Calculations on gaseous SbO2(OH)⁻ (doublet, anion of: hydroxodioxoantimony) with ωB97X-D3(BJ) yield a max Hirshfeld ρ<sub>spin</sub> (one lone O on the central Sb) of 0.34 and a sum of Hirshfeld spin populations on O and H of the hydroxo ligand of 0.05.